First-principles data

Formula  Space group  System  Theory  Remark  Result  expt.
Ag$_{2}$CdGeSeTe$_{3}$  Cm, #8  -  DFT-r2SCAN  -  density ρ 5.83 g/cc; E$_{compound}$ − E$_{competing}$ phases 17 meV atom⁻¹; atomization energy per atom 2.75 eV atom⁻¹  -
As$_{2}$CaP  P$\bar{1}$, #2  -  DFT-r2SCAN  -  E$_{compound}$ − E$_{competing}$ phases 25 meV atom⁻¹; atomization energy per atom 3.48 eV atom⁻¹; D(E$_{F}$) 0.01 per eV per atom  -
BiTe  P-3m1  -  r2SCAN+rVV10  -  net magnetization 0.00 μB per atom  -
LaNi  Cmcm, #63  -  DFT-r2SCAN  -  mean atomic volume 22.7 A^3/atom  -
Ti4Ga2AlGe5  I-4m2  interstitial Cl  DFT-r2SCAN  -  ΔV$_{rel}$(Cl_i) 31.4 Å³; change in total magnetic moment of the cell on adding one Cl atom 0.00 Bohr magnetons  -
perovskite BiInO$_{3}$  Pna2$_{1}$, #33  -  DFT-HSE06  -  calculated minimum direct band gap 4.31 eV  -
NW$_{2}$  P6$_{3}$/mmc, #194  -  DFT-r2SCAN  -  formation energy from the elements -0.25 eV atom⁻¹  NW2 (Fm-3m): formation enthalpy -17.2 kcal/mol (298 K)
CdSe$_{2}$Zn  P$\bar{4}$m2, #115  point defect Vac$_{Zn}^{0}$, Zn-rich conditions  DFT-r2SCAN  -  E$_{form}$ 3.76 eV  -
Ca$_{2}$NiRh$_{3}$ (11$\bar{2}$3) surface  R$\bar{3}$m, #166  spin-unpolarized  DFT-r2SCAN  -  surface energy γ 1.57 J/m2  -
monoclinic Cu2GeS3  Cc  interstitial F  a hydrogen-like model (on r2SCAN's band mass)  a hydrogen-like estimate  acceptor charge transition level referenced to the VBM 0.06 eV; depth ΔE of the deepest defect level from the closer of E$_{c}$ and E$_{v}$ 0.06 eV  -
Bi$_{15}$O$_{40}$ScZr$_{8}$  P1, #1  -  r2SCAN, without spin-orbit coupling, over all directions  -  effective mass of electrons 0.57 mₑ  -
HfZrO  P21/c  (012) surface  DFT-r2SCAN  -  surface energy γ 2.11 J/m2  -
HfN$_{2}$Zr$_{3}$ (20$\bar{2}$1) surface  P$\bar{3}$m1, #164  -  DFT-r2SCAN  -  surface energy γ 1.62 J/m2  -
Er$_{2}$HfS$_{5}$  Pnma, #62  -  HSE06 with spin-orbit coupling where it matters, at 300 K  without spin-orbit coupling  HSE06 density-of-states hole mass m$_{dh}$ 0.71 mₑ  -
NbNi12Sn3  P4/mmm  -  DFT-r2SCAN  -  formation energy from the elements -0.17 eV atom⁻¹  -
matlockite-type BaClF  P4/nmm  -  TDDFT on the F centre (PBE0, in an embedded cluster)  -  mean F-center absorption energy (TDDFT) 2.73 eV; photon energy hν of the lowest F-centre band component (TDDFT) 2.56 eV; TD-DFT splitting of the F-centre absorption band 0.51 eV  -